Simulation summary

Formula	Space group	System	Method	Remark	Result
amorphous oxide with a metal composition of In:Ga:Zn = 1:3:6	-	Ga atom (bonded to 4 O; 3.54 Å from the defect) at an O vacancy with one H 2.5 Å away (charge -1; as H on metal; the missing O was bonded to 1 Ga and 2 Zn; the metals nearest to the vacant site are Zn at 1.3 Å, Ga at 1.7 Å, Ga at 2.8 Å, Zn at 2.9 Å and Zn at 3.4 Å)	r2SCAN meta-GGA	not checked against measurements; a learned potential made the glass; metals trap two of the electrons, and in HSE06 such forms are almost never as stable as charge +1; without the cell's charged background, about 0.2 eV higher per unit of positive charge; with the core hole its sign may differ	Ga 1s binding energy shift without final-state effects, relative to the Ga average in the defect-free film -0.29 eV; initial-state gallium 1s core-electron binding energy minus that of the same atom without the defect -0.01 eV
a shorted capacitor of polar (Pca21) ZrO2 (001) between Mo(110) electrodes	-	8 cation planes thick, bcc Mo strained to fit the film, abrupt single-domain model, polarization counted from cubic fluorite, with 1/2 O removed and 1/2 N added for each outermost cation at its top interface, polarized away from the top interface	LDA on r²SCAN+rVV10 geometries	not checked against measurements; includes any change in the interface's reconstruction	energy change from the stoichiometric interface (relative to O2 and N2 at 0 K, uncorrected) 2.18 eV per O replaced
V_O in a-In-Ga-Zn-O (In:Ga:Zn = 10:1:1)	-	averaged over 3 sites with 3 In and 1 Zn around the O site	HSE06 hybrid DFT	a learned potential made the glass; not checked against measurements	minimum single-hop barrier for vacancy migration, q = +2 0.90 eV
amorphous Ga-Zn-O with Ga:Zn = 1:5	-	Zn atom (bonded to 4 O; 3.96 Å from the defect) at an O vacancy (charge 0; the missing O was bonded to 1 Ga and 2 Zn; nearest metals Zn at 1.6 Å, Zn at 1.6 Å, Ga at 2.4 Å, Zn at 2.7 Å and Zn at 2.8 Å)	r2SCAN meta-GGA	such values missed their lab check; a learned potential made the glass	C_Q (e²qQ/h) of ⁶⁷Zn 22.8 MHz; asymmetry parameter η of the electric field gradient tensor 0.59
fluorinated (110) surface of rutile SnO2 bearing 9.3 F atoms per nm²	-	reaction Sn* + F* + CF3COOH(g) → Sn(CF3COO)* + HF(g) at a top Sn atom (originally bonded to 5 O and 1 F), surface area of 1.29 nm² per cell	r²SCAN+rVV10	not checked against measurements; sensitive to the slab's thickness	reaction energy of the ligand's uptake 0.09 eV
bare monoclinic HfO2 (-111) slab	-	band of the umbrella of CH3 bonded to Si (3 modes per cell) at the reacting site after the step SiMe3Cl → SiMe3* + Cl*, in-plane cell area of 1.3 nm²	DFT (PBEsol)	such values missed their lab check in r2SCAN+rVV10; the product may have lower forms	harmonic freq. (intensity-weighted avg.) 1205 1/cm
perovskite polymorph of GdScO3	-	(111)-oriented film under -2% biaxial strain, space group P21/c, pseudocubic axes with a ≤ b ≤ c, single domain, 0 K, constant strain	DFT-LDA	not checked against measurements	effective dielectric constant perpendicular to the film plane over a ±1 MV/cm field range 23.8; field-induced polarization perpendicular to the film at 1 MV/cm 2.02 μC/cm²; out-of-plane energy storage density at 1 MV/cm 1.01 J/cm³
α-Al2O3	R-3c	interstitial Mo, net spin 3 μB at charge +3 and 2 μB at charge +2	DD-r²SCAN	the same atoms are lower as another defect	charge-state transition level (3+/2+) referenced to the VBM 4.03 eV; charge-state transition level (3+/2+) under the CBM 6.12 eV
Si2N2O on (001)-oriented Si	-	Si atom (bonded to 3 N at 1.67 to 1.74 Å and 1 O at 1.87 Å; 1.9 Å from the defect's centre; 2.1 Å into the amorphous Si2N2O from the interface) at an N vacancy (charge +1; 2.7 Å into the amorphous Si2N2O from the interface) in a stack	HSE06 hybrid DFT	one small model of the interface; atoms move off their sites	ground-state intrinsic atomic orbital (IAO) charge on the silicon atom 1.53 e
unfunctionalized NiAl(110)	-	ordered monolayer of the carboxylic acid C5H10O2 (R-COOH → RCOO* + ½ H2, R = butyl)	optB88-vdW on rev-vdW-DF2 geometries	this kind of calculation missed its lab check	surface coverage giving the lowest energy per molecule, out of 3.46 and 4.33 4.33 molecules/nm²
SiO2/4H-SiC(11-20)	-	C atom (bonded to 3 Si at 1.77 to 1.78 Å; 2.1 Å from the defect's centre; 6.7 Å into the 4H-SiC from the other interface) at a Si vacancy (charge -3; spin moment 1 μB; 6.8 Å into the 4H-SiC from the interface) in a stack	HSE06 ΔSCF	atoms' shifts narrowly missed their lab check; one small model of the interface; the mean of any spin-split line	C 1s binding energy shift with respect to the average in the interior of defect-free 4H-SiC -3.15 eV
zircon-type ZrSiO4	-	Nb-on-Zr substitution	DD-RSH-CAM	this method missed its lab check on levels	zero-phonon transition energy for hole capture by the q = 0 defect 4.44 eV; reorganization energy for hole capture by the q = 0 defect 1.03 eV; average vibrational quantum for hole capture by a center of charge 0 95 meV; lower bound to the Huang-Rhys S factor for hole capture at a centre in charge state 0 10.8; classical NMP hole-capture barrier (initial charge state 0) 2.82 eV; peak emission energy E_em for hole capture at charge 0 (if radiative) 3.41 eV
rhodium aluminide	Pm-3m, #221	P in an interstitial position, energetically preferred site, P with 2 Al and 4 Rh neighbors	r2SCAN meta-GGA	-	minimum P-Al distance 2.12 Å; minimum P-Rh distance 2.17 Å; shortest distance from P to any Al site of the undistorted host lattice 1.58 Å
4H-silicon carbide	P6_3mc, #186	defect pair of a Si-site vacancy and a Ti-on-Si substitution, at the h site of Si and the k site of Si, spin moment 3 μB in charge state -1 and 2 μB in charge state -2	HISS	the same atoms are lower as another defect; the spin is unsure; such values missed their lab check	full width at half maximum of the emission band at 0 K for electron capture at charge -1 0.29 eV; emission linewidth at 0 K for hole capture by the -2 charge state 0.38 eV
2H-MoS2 (P63/mmc) substitutionally doped with fluorine to 3.7×10²⁰ cm⁻³ (1% of the sulfur sites)	-	bulk layered, fixed cell of the undoped crystal (r2SCAN+rVV10), periodic neutral dopants, mirror-only m site, SOC excluded	r²SCAN on r²SCAN+rVV10 geometries	not checked against measurements; another form is close in energy, and other methods may prefer it	total moment μ_tot per dopant 1 μ_B; magnetisation projected onto the F atom 0.05 μ_B; magnetic moment on the atoms neighboring F 0.83 μ_B
AlH(MeCp) adsorbed on Al-terminated D023-ZrAl3(110)	-	-	rev-vdW-DF2	-	shortest bond from adsorbate Al to surface Al 2.64 Å; shortest Al–Zr bond length between adsorbate and surface 2.69 Å; shortest H–Al bond length between adsorbate and surface 1.77 Å; max. C-C bond length (adsorbate) 1.49 Å; longest aluminum-carbon bond length in the adsorbate 2.47 Å; Al–H bond distance in the adsorbate 1.81 Å